We ran r2SCAN-D4//ωB97X-D3(BJ) on the gas-phase dissociative electron attachment e⁻ + AsMe2(OtBu) → AsMe(OtBu)⁻ + CH3 (remark: not checked against measurements) and found that its thermodynamic threshold (T = 0 K) is 1.79 eV.

When the gas-phase ion-pair formation e⁻ + Pt(CO)3(SMe2) → Pt(CO)3⁻ + Me2S⁺ + e⁻ is calculated with B2GP-PLYP-D3(BJ)//ωB97X-D3(BJ) (remark: not checked against measurements), the thermodynamic threshold (T = 0 K) is 7.83 eV.

When the gas-phase dissociative electron attachment e⁻ + CoCp(CO)(CNMe) → CoCp(CNMe)⁻ + CO (CNMe: methyl isocyanide) is calculated with r2SCAN-D4//ωB97X-D3(BJ) (remark: not checked against measurements; the double hybrid and the other functionals disagree), the thermodynamic threshold (T = 0 K) is 1.24 eV.

When dissociative ionization of gas-phase Pd(OH)(Me-amd) via e⁻ + Pd(OH)(Me-amd) → Pd(OH) + Me-amd⁺ (rearranged isomer) + 2 e⁻ (Me-amd: N,N'-dimethylacetamidinato) is calculated with PBE0-D3(BJ)//ωB97X-D3(BJ) (remark: not checked against measurements), the thermodynamic threshold (T = 0 K) is 10.91 eV.

We ran ωB97M-V//ωB97X-D3(BJ) on the gas-phase dissociative electron attachment e⁻ + Hf(OMe)4(NMe3) → Hf(OMe)3(NMe3) + OCH3⁻ (remark: not checked against measurements) and found that its thermodynamic threshold (T = 0 K) is 3.73 eV.

When the gas-phase dissociative electron attachment e⁻ + YH(OiPr)2 → Y(OiPr)2⁻ + H is calculated with B2GP-PLYP-D3(BJ)//ωB97X-D3(BJ) (remark: not checked against measurements), the thermodynamic threshold (T = 0 K) is 2.03 eV.

We ran r2SCAN-D4//ωB97X-D3(BJ) on the gas-phase dissociative ionization e⁻ + Zr(tBu)(OMe)3 → Zr(tBu)(OMe)2⁺ + OCH3 + 2 e⁻ (remark: not checked against measurements) and found that its thermodynamic threshold (T = 0 K) is 10.20 eV.

When the gas-phase dissociative ionization e⁻ + Ru(allyl)Br(CO) → Ru(allyl)(CO)⁺ + Br + 2 e⁻ is calculated with CCSD(T)//ωB97X-D3(BJ) (remark: not checked against measurements; some of this molecule's thresholds have a large triples correction), the thermodynamic threshold (T = 0 K) is 10.52 eV.

When the gas-phase dissociative electron attachment e⁻ + CrO2(OH)(OiPr) → CrO2(OiPr)⁻ + OH is calculated with r2SCAN-D4//ωB97X-D3(BJ) (remark: not checked against measurements; the double hybrid and the other functionals disagree), the thermodynamic threshold (T = 0 K) is 1.64 eV.

We ran CCSD(T)//ωB97X-D3(BJ) on the gas-phase dissociative electron attachment e⁻ + BMe2(OtBu) → BMe2 + OtBu⁻ (remark: not checked against measurements) and found that its thermodynamic threshold (T = 0 K) is 3.97 eV.

We ran CCSD(T)//ωB97X-D3(BJ) on the gas-phase dissociative ionization e⁻ + SbMe2(OSiMe3) → SbMe(OSiMe3)⁺ + CH3 + 2 e⁻ (remark: not checked against measurements) and found that its thermodynamic threshold (T = 0 K) is 9.59 eV.

We ran CCSD(T)//ωB97X-D3(BJ) on the gas-phase dissociative ionization e⁻ + RhCp(N2) → RhCp + N2⁺ + 2 e⁻ (remark: not checked against measurements; some of this molecule's thresholds have a large triples correction; a ground state's spin is unsure) and found that its thermodynamic threshold (T = 0 K) is 16.40 eV.

We ran B2GP-PLYP-D3(BJ)//ωB97X-D3(BJ) on the gas-phase ion-pair formation e⁻ + Pd(NH2)(hfac) → Pd(NH2)⁺ + hfac⁻ + e⁻ (hfac: hexafluoroacetylacetonato) (remark: not checked against measurements) and found that its thermodynamic threshold (T = 0 K) is 7.08 eV.

When the gas-phase dissociative ionization e⁻ + Zr(OMe)4(NHMe2) → Zr(OMe)3(NHMe2)⁺ + OCH3 + 2 e⁻ is calculated with ωB97M-V//ωB97X-D3(BJ) (remark: not checked against measurements), the thermodynamic threshold (T = 0 K) is 8.97 eV.

We ran r2SCAN-D4//ωB97X-D3(BJ) on the gas-phase dissociative electron attachment e⁻ + Ni(allyl)(hfac) → Ni(hfac) + allyl⁻ (hfac: hexafluoroacetylacetonato) (remark: not checked against measurements) and found that its thermodynamic threshold (T = 0 K) is 2.54 eV.

We ran ωB97M-V//ωB97X-D3(BJ) on the gas-phase channel e⁻ + Co(CO)(NO)·C5H5N → Co(CO)(NO)⁺ + C5H5N + 2 e⁻ (py: pyridine) (remark: not checked against measurements; spin-contaminated) and found that its thermodynamic threshold (T = 0 K) is 8.46 eV.

When the gas-phase dissociative ionization e⁻ + TiCl3(hfac) → TiCl3⁺ + hfac + 2 e⁻ (hfac: hexafluoroacetylacetonato) is calculated with ωB97M-V//ωB97X-D3(BJ) (remark: not checked against measurements), the thermodynamic threshold (T = 0 K) is 12.69 eV.

When the gas-phase dissociative electron attachment e⁻ + BPhCl2 → BPhCl⁻ + Cl is calculated with r2SCAN-D4//ωB97X-D3(BJ) (remark: not checked against measurements; a ground state's spin is unsure), the thermodynamic threshold (T = 0 K) is 4.48 eV.

When the gas-phase dissociative ionization e⁻ + AlMe2(NHtBu) → AlMe(NHtBu) + CH3⁺ + 2 e⁻ is calculated with CCSD(T)//ωB97X-D3(BJ) (remark: not checked against measurements), the thermodynamic threshold (T = 0 K) is 13.36 eV.

When dissociative electron ionisation of an isolated SbCl2(NiPr2) molecule giving neutral SbCl(NiPr2), Cl⁺ and 2 outgoing electrons is calculated with ωB97M-V//ωB97X-D3(BJ) (remark: not checked against measurements), the thermodynamic threshold (T = 0 K) is 16.50 eV.

When the gas-phase dissociative ionization e⁻ + Mn(SiH3)(CO)5 → Mn(CO)5⁺ + SiH3 + 2 e⁻ is calculated with r2SCAN-D4//ωB97X-D3(BJ) (remark: not checked against measurements; the double hybrid and the other functionals disagree), the thermodynamic threshold (T = 0 K) is 10.39 eV.

We ran PBE0-D3(BJ)//ωB97X-D3(BJ) on the gas-phase dissociative electron attachment e⁻ + MnCp(C2H4)(CO)2 → Mn(C2H4)(CO)2⁻ + Cp (remark: not checked against measurements; the double hybrid and the other functionals disagree) and found that its thermodynamic threshold (T = 0 K) is 2.20 eV.

We ran B2GP-PLYP-D3(BJ)//ωB97X-D3(BJ) on the gas-phase dissociative electron attachment e⁻ + MnCp(CO)(PF3) → Mn(CO)(PF3) + Cp⁻ (remark: not checked against measurements; a ground state's spin is unsure; spin-contaminated) and found that its thermodynamic threshold (T = 0 K) is 2.21 eV.

When the gas-phase dissociative electron attachment e⁻ + GeMe3(OSiH3) → GeMe3 + SiH3O⁻ is calculated with CCSD(T)//ωB97X-D3(BJ) (remark: not checked against measurements), the thermodynamic threshold (T = 0 K) is 1.69 eV.

When the gas-phase ion-pair formation e⁻ + MnCp(C2H4)(CO)2 → Mn(C2H4)(CO)2⁺ + Cp⁻ + e⁻ is calculated with PBE0-D3(BJ)//ωB97X-D3(BJ) (remark: not checked against measurements; the double hybrid and the other functionals disagree), the thermodynamic threshold (T = 0 K) is 8.06 eV.

We ran CCSD(T)//ωB97X-D3(BJ) on the gas-phase dissociative ionization e⁻ + ZnMe(OAc) → Zn(OAc) + CH3⁺ + 2 e⁻ (remark: not checked against measurements) and found that its thermodynamic threshold (T = 0 K) is 13.02 eV.

We ran CCSD(T)//ωB97X-D3(BJ) on the gas-phase dissociative electron attachment e⁻ + SnCl2(NHMe2) → SnCl(NHMe2)⁻ (as loosely held pieces) + Cl (remark: not checked against measurements) and found that its thermodynamic threshold (T = 0 K) is 3.42 eV.

We ran r2SCAN-D4//ωB97X-D3(BJ) on the gas-phase dissociative electron attachment e⁻ + CoCp(CO)(thf) → Co(CO)(thf)⁻ (as loosely held pieces) + Cp (thf: tetrahydrofuran) (remark: not checked against measurements; a ground state's spin is unsure) and found that its thermodynamic threshold (T = 0 K) is 3.05 eV.

We ran PBE0-D3(BJ)//ωB97X-D3(BJ) on the gas-phase dissociative ionization e⁻ + AlH(NMe2) → AlH + NMe2⁺ (rearranged) + 2 e⁻ (remark: not checked against measurements) and found that its thermodynamic threshold (T = 0 K) is 8.40 eV.

We ran r2SCAN-D4//ωB97X-D3(BJ) on the gas-phase dissociative electron attachment e⁻ + Mn(OH)(Me-amd) → Mn(OH)⁻ + Me-amd (Me-amd: N,N'-dimethylacetamidinato) (remark: not checked against measurements) and found that its thermodynamic threshold (T = 0 K) is 2.85 eV.

We ran B2GP-PLYP-D3(BJ)//ωB97X-D3(BJ) on the gas-phase dissociative ionization e⁻ + CrCp(CO)2(NO) → CrCp(CO)2⁺ + NO + 2 e⁻ (remark: not checked against measurements; the double hybrid and the other functionals disagree) and found that its thermodynamic threshold (T = 0 K) is 10.85 eV.

When the gas-phase dissociative ionization e⁻ + MgCl(NMe2) → MgCl + NMe2⁺ (rearranged) + 2 e⁻ is calculated with r2SCAN-D4//ωB97X-D3(BJ) (remark: not checked against measurements), the thermodynamic threshold (T = 0 K) is 8.53 eV.